r²SCAN ΔSCF on r²SCAN+rVV10 geometries gives a Hf atom (in C8H18HfO2; bonded to 2 O, and to 3 O of the surface) of the adsorbed product of the step O-H* + O-Hf(OtBu)3* → (O)2Hf(OtBu)2* + tBuOH (earlier: Hf(OtBu)4 binds at O-H and loses OtBu as tBuOH) on hydroxylated monoclinic HfO2(-111), with 2.3 terminal OH and 2.3 bridging OH per nm² (coverage 0.76 per nm²) (remark: not checked against measurements; the product may have lower forms; less sure for a transition metal in a compound) a core-level Hf 4f7/2 binding-energy shift (relative to Hf bonded to 4 O in gaseous Hf(OtBu)4) of -0.08 eV, an initial-state part of the Hf 4f7/2 shift (relative to Hf bonded to 4 O in gaseous Hf(OtBu)4) of 0.96 eV and a final-state (screening) part of the Hf 4f7/2 shift (relative to Hf bonded to 4 O in gaseous Hf(OtBu)4) of -1.04 eV.